Simulation summary

1. SiI3OH on Si-terminated Mo3Si(110): RPBE//rev-vdW-DF2 (remark: the same calculation in rev-vdW-DF2 missed its lab check on binding energies) harmonic free energy of adsorption at 10 Pa (200 °C) 0.69 eV, harmonic free energy of adsorption at 10 Pa (300 °C) 0.97 eV, harmonic free energy of adsorption at 10 Pa (400 °C) 1.26 eV
2. CH3N(CH3)CCH(ads) on NiAl(110) with Al/Ni termination: RPBE//rev-vdW-DF2 (remark: the same calculation in rev-vdW-DF2 missed its lab check on binding energies) harmonic free energy of adsorption at 10 Pa (200 °C) 0.03 eV, harmonic free energy of adsorption at 10 Pa (300 °C) 0.31 eV, harmonic free energy of adsorption at 10 Pa (400 °C) 0.59 eV
3. AlH(CH3)2* on Al-terminated θ-CuAl2(001): optB88-vdW//rev-vdW-DF2 (remark: the same calculation in rev-vdW-DF2 missed its lab check on binding energies) harmonic free energy of adsorption at 10 Pa (200 °C) -0.27 eV, harmonic free energy of adsorption at 10 Pa (300 °C) -0.01 eV, harmonic free energy of adsorption at 10 Pa (400 °C) 0.24 eV
4. Al(dmap)(CH3)2 adsorbed on Ni(111), dmap: 1-dimethylamino-2-propoxide: rev-vdW-DF2 (remark: this method missed its lab check on binding energies) harmonic free energy of adsorption at 10 Pa (200 °C) 0.17 eV, harmonic free energy of adsorption at 10 Pa (300 °C) 0.45 eV, harmonic free energy of adsorption at 10 Pa (400 °C) 0.73 eV
5. CH3CHCH2 on Si-terminated NiSi2(111): rev-vdW-DF2 (remark: this method missed its lab check on binding energies) harmonic free energy of adsorption at 10 Pa (200 °C) 0.29 eV, harmonic free energy of adsorption at 10 Pa (300 °C) 0.57 eV, harmonic free energy of adsorption at 10 Pa (400 °C) 0.84 eV
6. CH3NHCCH adsorbed on Al/Co-terminated CoAl(110): RPBE//rev-vdW-DF2 (remark: the same calculation in rev-vdW-DF2 missed its lab check on binding energies) harmonic free energy of adsorption at 10 Pa (200 °C) -0.93 eV, harmonic free energy of adsorption at 10 Pa (300 °C) -0.65 eV, harmonic free energy of adsorption at 10 Pa (400 °C) -0.38 eV
7. MoBr4 adsorbed on Mo(110): r²SCAN+rVV10//rev-vdW-DF2 (remark: the same calculation in rev-vdW-DF2 missed its lab check on binding energies; some starts fell apart, so it may be short-lived) harmonic free energy of adsorption at 10 Pa (200 °C) -5.19 eV, harmonic free energy of adsorption at 10 Pa (300 °C) -4.90 eV, harmonic free energy of adsorption at 10 Pa (400 °C) -4.62 eV
8. PhEt adsorbed on Ru(10-11), PhEt: ethylbenzene: optB88-vdW//rev-vdW-DF2 (remark: the same calculation in rev-vdW-DF2 missed its lab check on binding energies) harmonic free energy of adsorption at 10 Pa (200 °C) -1.20 eV, harmonic free energy of adsorption at 10 Pa (300 °C) -0.89 eV, harmonic free energy of adsorption at 10 Pa (400 °C) -0.60 eV
9. SiH2I2 adsorbed on Cu(111): rev-vdW-DF2 (remark: this method missed its lab check on binding energies; an adsorbate has partly split; some starts fell apart, so it may be short-lived) harmonic free energy of adsorption at 10 Pa (200 °C) -0.85 eV, harmonic free energy of adsorption at 10 Pa (300 °C) -0.61 eV, harmonic free energy of adsorption at 10 Pa (400 °C) -0.36 eV
10. SiF2I2 adsorbed on Si-terminated tetragonal WSi2(112): rev-vdW-DF2 (remark: this method missed its lab check on binding energies) harmonic free energy of adsorption at 10 Pa (200 °C) 0.76 eV, harmonic free energy of adsorption at 10 Pa (300 °C) 1.02 eV, harmonic free energy of adsorption at 10 Pa (400 °C) 1.27 eV
11. Al[N(CH3)2]3 adsorbed on Al3Ta(110) terminated by a layer of Al atoms: optB88-vdW//rev-vdW-DF2 (remark: the same calculation in rev-vdW-DF2 missed its lab check on binding energies) harmonic free energy of adsorption at 10 Pa (200 °C) -1.41 eV, harmonic free energy of adsorption at 10 Pa (300 °C) -1.09 eV, harmonic free energy of adsorption at 10 Pa (400 °C) -0.77 eV
12. Al(CH3)3 on Al-terminated gamma-TiAl(110): rev-vdW-DF2 (remark: this method missed its lab check on binding energies; some starts fell apart, so it may be short-lived) harmonic free energy of adsorption at 10 Pa (200 °C) 0.38 eV, harmonic free energy of adsorption at 10 Pa (300 °C) 0.66 eV, harmonic free energy of adsorption at 10 Pa (400 °C) 0.93 eV
13. PH3 adsorbate on PtSi(011) with Si termination, indexed with axes b < a < c: r²SCAN+rVV10//rev-vdW-DF2 (remark: the same calculation in rev-vdW-DF2 missed its lab check on binding energies) harmonic free energy of adsorption at 10 Pa (200 °C) 0.16 eV, harmonic free energy of adsorption at 10 Pa (300 °C) 0.38 eV, harmonic free energy of adsorption at 10 Pa (400 °C) 0.60 eV
14. SiCl3CH3 adsorbed on Ir(111): optB88-vdW//rev-vdW-DF2 (remark: the same calculation in rev-vdW-DF2 missed its lab check on binding energies) harmonic free energy of adsorption at 10 Pa (200 °C) 0.58 eV, harmonic free energy of adsorption at 10 Pa (300 °C) 0.81 eV, harmonic free energy of adsorption at 10 Pa (400 °C) 1.05 eV
15. cyclo[CH2CH2CH2CH2CH2CH2] adsorbed on Si-terminated hexagonal MoSi2(10-11): optB88-vdW//rev-vdW-DF2 (remark: the same calculation in rev-vdW-DF2 missed its lab check on binding energies) harmonic free energy of adsorption at 10 Pa (200 °C) 0.51 eV, harmonic free energy of adsorption at 10 Pa (300 °C) 0.73 eV, harmonic free energy of adsorption at 10 Pa (400 °C) 0.95 eV
16. CoI2 adsorbed on Si-terminated CoSi2(111): r²SCAN+rVV10//rev-vdW-DF2 (remark: the same calculation in rev-vdW-DF2 missed its lab check on binding energies) harmonic free energy of adsorption at 10 Pa (200 °C) -2.11 eV, harmonic free energy of adsorption at 10 Pa (300 °C) -1.83 eV, harmonic free energy of adsorption at 10 Pa (400 °C) -1.56 eV
17. cod adsorbed on Rh(111), cod: 1,5-cyclooctadiene: optB88-vdW//rev-vdW-DF2 (remark: the same calculation in rev-vdW-DF2 missed its lab check on binding energies) harmonic free energy of adsorption at 10 Pa (200 °C) -0.58 eV, harmonic free energy of adsorption at 10 Pa (300 °C) -0.28 eV, harmonic free energy of adsorption at 10 Pa (400 °C) 0.01 eV
18. HBr adsorbed on W(110): rev-vdW-DF2 (remark: this method missed its lab check on binding energies) harmonic free energy of adsorption at 10 Pa (200 °C) 0.58 eV, harmonic free energy of adsorption at 10 Pa (300 °C) 0.78 eV, harmonic free energy of adsorption at 10 Pa (400 °C) 0.99 eV
19. cyclo[C(CH2CH3)CH2CH2CH2CH] adsorbed on Si-terminated IrSi(011) (axes b < a < c): r²SCAN+rVV10//rev-vdW-DF2 (remark: the same calculation in rev-vdW-DF2 missed its lab check on binding energies) harmonic free energy of adsorption at 10 Pa (200 °C) -0.02 eV, harmonic free energy of adsorption at 10 Pa (300 °C) 0.27 eV, harmonic free energy of adsorption at 10 Pa (400 °C) 0.56 eV
20. SiH3N(CH3)2/C49-TiSi2(021) (Si-terminated, a < c < b): r²SCAN+rVV10//rev-vdW-DF2 (remark: the same calculation in rev-vdW-DF2 missed its lab check on binding energies; the surface itself rearranges) harmonic free energy of adsorption at 10 Pa (200 °C) 0.09 eV, harmonic free energy of adsorption at 10 Pa (300 °C) 0.40 eV, harmonic free energy of adsorption at 10 Pa (400 °C) 0.70 eV
21. AlH2(acac) on Al/Rh-terminated RhAl(110), acac: acetylacetonate: r²SCAN+rVV10//rev-vdW-DF2 (remark: the same calculation in rev-vdW-DF2 missed its lab check on binding energies) harmonic free energy of adsorption at 10 Pa (200 °C) -2.33 eV, harmonic free energy of adsorption at 10 Pa (300 °C) -2.05 eV, harmonic free energy of adsorption at 10 Pa (400 °C) -1.78 eV
22. Ir(acac)(CO)2 adsorbed on Al/Ir-terminated IrAl(110), acac: acetylacetonate: optB88-vdW//rev-vdW-DF2 (remark: the same calculation in rev-vdW-DF2 missed its lab check on binding energies) harmonic free energy of adsorption at 10 Pa (200 °C) -1.19 eV, harmonic free energy of adsorption at 10 Pa (300 °C) -0.89 eV, harmonic free energy of adsorption at 10 Pa (400 °C) -0.59 eV
23. CoCp2 adsorbed on Co/Si-terminated CoSi(100): r²SCAN+rVV10//rev-vdW-DF2 (remark: the same calculation in rev-vdW-DF2 missed its lab check on binding energies; the energy of spin polarization is rev-vdW-DF2's; the slab's lower magnetic state isn't used) harmonic free energy of adsorption at 10 Pa (200 °C) 0.10 eV, harmonic free energy of adsorption at 10 Pa (300 °C) 0.38 eV, harmonic free energy of adsorption at 10 Pa (400 °C) 0.66 eV
24. SiHCl3 adsorbed on Si-terminated MnP-type RhSi(011) (axes b < a < c): optB88-vdW//rev-vdW-DF2 (remark: the same calculation in rev-vdW-DF2 missed its lab check on binding energies) harmonic free energy of adsorption at 10 Pa (200 °C) 0.60 eV, harmonic free energy of adsorption at 10 Pa (300 °C) 0.83 eV, harmonic free energy of adsorption at 10 Pa (400 °C) 1.06 eV
25. SiBr4 on Si-terminated NbSi2(10-12): rev-vdW-DF2 (remark: this method missed its lab check on binding energies) harmonic free energy of adsorption at 10 Pa (200 °C) 0.77 eV, harmonic free energy of adsorption at 10 Pa (300 °C) 1.02 eV, harmonic free energy of adsorption at 10 Pa (400 °C) 1.27 eV
26. Al(Me-amd)(CH3)2 adsorbed on Co(0001), Me-amd: N,N'-dimethylacetamidinate: r²SCAN+rVV10//rev-vdW-DF2 (remark: the same calculation in rev-vdW-DF2 missed its lab check on binding energies) harmonic free energy of adsorption at 10 Pa (200 °C) -0.24 eV, harmonic free energy of adsorption at 10 Pa (300 °C) 0.10 eV, harmonic free energy of adsorption at 10 Pa (400 °C) 0.44 eV
27. SiH3N(CH3)2 on Si-terminated Mo5Si3(110): RPBE//rev-vdW-DF2 (remark: the same calculation in rev-vdW-DF2 missed its lab check on binding energies; some starts fell apart, so it may be short-lived) harmonic free energy of adsorption at 10 Pa (200 °C) 0.77 eV, harmonic free energy of adsorption at 10 Pa (300 °C) 1.04 eV, harmonic free energy of adsorption at 10 Pa (400 °C) 1.30 eV
28. CH2CHOH adsorbate on Pt(111): RPBE//rev-vdW-DF2 (remark: the same calculation in rev-vdW-DF2 missed its lab check on binding energies) harmonic free energy of adsorption at 10 Pa (200 °C) 0.73 eV, harmonic free energy of adsorption at 10 Pa (300 °C) 0.99 eV, harmonic free energy of adsorption at 10 Pa (400 °C) 1.26 eV
29. CH3CCH(ads) on Al3Sc(111) with Al/Sc termination: r²SCAN+rVV10//rev-vdW-DF2 (remark: the same calculation in rev-vdW-DF2 missed its lab check on binding energies) harmonic free energy of adsorption at 10 Pa (200 °C) -1.09 eV, harmonic free energy of adsorption at 10 Pa (300 °C) -0.83 eV, harmonic free energy of adsorption at 10 Pa (400 °C) -0.57 eV
30. Ti(N(CH3)2)2Cl2 adsorbed on N/Ti-terminated TiN(100): optB88-vdW//rev-vdW-DF2 (remark: the same calculation in rev-vdW-DF2 missed its lab check on binding energies) harmonic free energy of adsorption at 10 Pa (200 °C) -1.79 eV, harmonic free energy of adsorption at 10 Pa (300 °C) -1.42 eV, harmonic free energy of adsorption at 10 Pa (400 °C) -1.05 eV
31. SiCl3N(CH3)2 on Si-terminated TaSi2(10-12): r²SCAN+rVV10//rev-vdW-DF2 (remark: the same calculation in rev-vdW-DF2 missed its lab check on binding energies) harmonic free energy of adsorption at 10 Pa (200 °C) 0.63 eV, harmonic free energy of adsorption at 10 Pa (300 °C) 0.90 eV, harmonic free energy of adsorption at 10 Pa (400 °C) 1.17 eV
32. adsorbed cyclo[C(CCH2)CHCHCHCH] on the Ru/Si-terminated CsCl-type RuSi(110) surface: r²SCAN+rVV10//rev-vdW-DF2 (remark: the same calculation in rev-vdW-DF2 missed its lab check on binding energies) harmonic free energy of adsorption at 10 Pa (200 °C) -1.31 eV, harmonic free energy of adsorption at 10 Pa (300 °C) -0.99 eV, harmonic free energy of adsorption at 10 Pa (400 °C) -0.67 eV